SnSbCl in P3m1, at 6 GPa
functional: rVV10
volume per atom: 27.4 Å3/atom

body-centered cubic nickel
functional: RPBE
remark: doubtful: it includes the strain energy of another functional's geometry
total energy with respect to the face-centered cubic phase: 97.10 meV atom⁻¹

Co8GeSi7 in Cm
functional: DFT-LDA
N(E) within ~0.4 eV of EF: 0.595 states/eV per atom
near-EF spin polarization: -0.95 %
maximum local spin moment: 0.041 Bohr magnetons

TaNb2N3 in C2/m, at 15 GPa
functional: DFT (PBEsol)
volume per atom: 10.1 Å3/atom